Calculated properties

| compound | space group | system | functional | remark | γ_surf [J m⁻²] |
|---|---|---|---|---|---|
| Pd2Cu2InSn | I4mm | (100) surface, 7.5 Å film | r²SCAN | - | 1.11 |
| MgRbSbBr6 | #149 | (11-20) surface, 7.1-Å-thick slab | PBEsol | - | 0.12 |
| Cr2Al3 intermetallic | #213 | (001) surface, 11.3-Å-thick slab | PBEsol | doubtful | 2.00 |
| Ti2W2C3 | C2/m | (001) surface, 10.3 Å film | MACE-MPA-0 (machine-learned potential) | - | 2.78 |
| Ti2AgAl3 | P3m1 | (11-20) surface, 8.7 Å film | rVV10 | doubtful: it includes the strain energy of another functional's geometry | 1.44 |
| Pt2AuAg3 | P-3m1 | (0001) surface, 21.2 Å film | PBEsol | - | 1.15 |
| Zr2Co2Al | Immm | (100) surface, 8.0 Å film | r²SCAN | - | 2.07 |
| sodium gallium germanide Na5GaGe2 | #11 | (001) surface, 8.1-Å-thick slab | WC | doubtful: it includes the strain energy of another functional's geometry | 0.32 |
| CaMg2Y3 intermetallic | #123 | (110) surface, 5.3-Å-thick slab | PBEsol | - | 0.87 |
| Ni4AgAl5 intermetallic | #123 | (110) surface, 6.1-Å-thick slab | HSE03 | doubtful: it includes the strain energy of another functional's geometry | 1.52 |
| niobium copper silicide Nb2CuSi2 | #71 | (100) surface, 5.5-Å-thick slab | PBEsol | - | 2.71 |
| calcium aluminum fluoride Ca2AlF8 | #12 | (100) surface, 8.8-Å-thick slab | HSE06 | doubtful: it includes the strain energy of another functional's geometry | 0.57 |
| Ir3Co intermetallic | #166 | (11-20) surface, 4.0-Å-thick slab | PBEsol | - | 3.20 |
| BaLaPd2Sb2 | P-3m1 | (11-20) surface, 4.6 Å film | WC | doubtful: it includes the strain energy of another functional's geometry | 0.93 |
| Fe3Al intermetallic | #139 | (100) surface, 10.0-Å-thick slab | PBEsol | - | 2.54 |
| Hf5Fe4Cu intermetallic | #123 | (101) surface, 9.1-Å-thick slab | PBEsol | - | 2.81 |
| MoPt5 intermetallic | #65 | (010) surface, 5.9-Å-thick slab | EAM (force field) | - | 2.09 |
| ordered Ba0.5Ca0.5S | #194 | (11-20) surface, 4.2-Å-thick slab | HSE06 | - | 0.53 |
| Ge9C | #8 | (010) surface, 5.8-Å-thick slab | HSE06 | doubtful: it includes the strain energy of another functional's geometry | 1.03 |
| CoPt2 | Cmcm | (001) surface, 3.8 Å film | LDA | doubtful: it includes the strain energy of another functional's geometry | 2.92 |
| linzhiite (FeSi2) | - | (110) surface, 9.5-Å-thick slab | optB86b-vdW | doubtful: it includes the strain energy of another functional's geometry | 1.98 |
| LaPtAuGa2 intermetallic | #129 | (110) surface, 4.4-Å-thick slab | r²SCAN | - | 1.09 |
| Co4Pt2Cu intermetallic | #166 | (11-20) surface, 3.9-Å-thick slab | optB88-vdW | doubtful: it includes the strain energy of another functional's geometry | 2.40 |
| YNi2Al2 | I4/mmm | (100) surface, 7.9 Å film | PBEsol | - | 1.70 |
| orthorhombic TiLaO3 | #62 | (100) surface, 8.4-Å-thick slab | HSE06 | doubtful: it includes the strain energy of another functional's geometry | 1.01 |
| YZr4Ru5 intermetallic | #123 | (110) surface, 9.2-Å-thick slab | BEEF-vdW | doubtful: it includes the strain energy of another functional's geometry | 2.11 |
| lanthanum indium oxide LaInO | #129 | (100) surface, 10.1-Å-thick slab | GAM | doubtful: it includes the strain energy of another functional's geometry | 0.60 |
| lanthanum scandium indium oxide La2ScInO6 | #14 | (010) surface, 5.7-Å-thick slab | r2SCAN+D3(BJ)-ATM | doubtful | 1.35 |
| ordered Sr0.5Ca0.5AuZn | #164 | (11-20) surface, 6.8-Å-thick slab | r2SCAN+SOC | doubtful: it includes the strain energy of another functional's geometry | 0.94 |
| cesium palladium sulfide Cs2PdS2 | #71 | (010) surface, 11.0-Å-thick slab | LDA | - | 0.63 |
| lithium thallium mercury telluride LiTlHgTe2 | #12 | (001) surface, 9.1-Å-thick slab | PET-OMAD-S (machine-learned potential) | - | 0.15 |
| Rh2NiIn3 intermetallic | #164 | (10-10) surface, 7.8-Å-thick slab | PET-OMat-S (machine-learned potential) | - | 1.07 |